First-principles data

## Al2AsN (Cm), Sn substituting for Al (site 3 of 4), 1 in 16
DFT-PBEsol results
D(E) averaged from about 0.4 eV below to about 0.4 eV above E_F: 0.113 states/eV per atom

## FeB-type TiSi (Pnma), (001) surface, 9.8 Å film
DFT (LDA) results
D(E) averaged from about 0.2 eV below to about 0.2 eV above E_F: 0.830 states/eV per atom

## Ca₄SbAsSe (P3m1, #156)
HSE06@PBE results
calculated E_gap: 1.78 eV

## indium aluminum oxide InAlO₃ (R3c, #161)
DFT-PBE results
incompressibility: 171 GPa